Crystal & System & Theory & Remark & Intensity-weighted mean harmonic frequency [cm⁻¹] \\
\hline
OH-terminated α-cristobalite SiO$_2$(101) with 4.9 single Si-OH groups per nm² & band of the antisymmetric deformation of CH3 bonded to N (8 modes per cell) at the reacting site after the step Hf-O-H* + SiH(NMe2)3 → Hf-O-SiH(NMe2)2* + HNMe2 (earlier: HfCl4 binds at O-H and loses Cl as HCl, then H2O replaces the grafted group's Cl with OH, releasing HCl (three times)), 1.6 nm² surface cell & rev-vdW-DF2 & such values missed their lab check in r2SCAN+rVV10; the product may have lower forms & 1448 \\